Calculated properties

Within r2SCAN shifted to the HSE06 gap, InCrS$_2$ (space group Cm, No. 8) is found to have a refractive index at 589 nm (at 21° from a) of 3.83, a refractive index at 589 nm (at 28° from c) of 4.59 and a refractive index at 589 nm (along b) of 5.08.
Within r2SCAN+rVV10 shifted to the HSE06 gap, SrPb2US6 (space group R3) is found to have a refractive index at 589 nm (across c) of 3.14 and a refractive index at 589 nm (along c) of 3.04.